First-principles data

* Ba2Zr6O13 (C2/m), (100) surface, ending in half a plane of O over Ba: r2SCAN outward displacement of the outermost O atoms relative to the slab centre -0.14 Å
* Ti3CO2 (Fddd, no. 70), (001) slab, a half-occupied layer of Ti2O2 termination above Ti2CO: r2SCAN outward displacement of the outermost Ti atoms relative to the slab centre -0.31 Å, outward displacement of the outermost O atoms relative to the slab centre -0.19 Å
* K4GeSe4 (P-43n, no. 218), interstitial H (H_i): r2SCAN+rVV10 with HSE06 band edges no. of unpaired electrons for defect charge +1 0.00, no. of unpaired electrons for defect charge 0 1, no. of unpaired electrons for defect charge -1 0.00
* Ba2RuO2Se2 (C2/m), (001) surface, ending in BaSe over O, from the bulk band edges: HSE06 electron affinity χ 2.22 eV
* NiCrB3 (Cmcm, no. 63), (110) slab, Cr termination above Ni: r2SCAN surface energy per unit area 2.68 J m⁻²
* MgTm2Ge2 (P4/mbm, no. 127), (001) slab, 2 Tm termination above MgGe2: r2SCAN vacuum work function 3.61 eV
* ZnSiSb2 (I-42d, no. 122), (101) slab, a half-occupied layer of Sb termination above Zn, Sb and Si, from the bulk band edges: HSE06 electron affinity χ 3.35 eV
* Ir2SmGe2 (P4/nmm, no. 129), Ge–Ir exchange defect, charge: 0: r2SCAN energy cost of swapping two nearby atoms 1.77 eV